First-principles data

| formula | space group | functional | cell volume per atom [Å³ per atom] |
|---|---|---|---|
| Ge(SeO₃)₂ | Pa3̄ | r²SCAN | 13.2 |